First-principles data

compound & space group & system & method & on-site magnetic moment of the solute [Bohr magnetons] & defect-induced change in total magnetic moment [Bohr magnetons] \\
\hline
bcc Fe & - & substitutional Ir (Ir$_{Fe}$) & PBEsol & 0.5 & -0.3 \\
alpha-Ti & P6$_{3}$/mmc & Mn–vacancy pair (V$_{Ti}$–Mn$_{Ti}$), in the lowest form on its migration path & r²SCAN & 3.6 & 2.8 \\